Computed values

At the PET-OMAD-S (machine-learned potential) level, V4InAlC2 (P-6m2) shows a formation energy per atom of -0.50 eV atom⁻¹.
According to PBEsol, Ba2GaAsP (Pmmn) has a formation energy per atom of -0.89 eV atom⁻¹.
According to r2SCAN+SOC, Hf3TaNb2C6 (#12) (remark: doubtful: it includes the strain energy of another functional's geometry) has a formation energy per atom of -0.95 eV atom⁻¹.
At the rev-vdW-DF2 level, Ba2TaN3 (#15) (remark: doubtful: it includes the strain energy of another functional's geometry) shows a formation energy per atom of -1.34 eV atom⁻¹.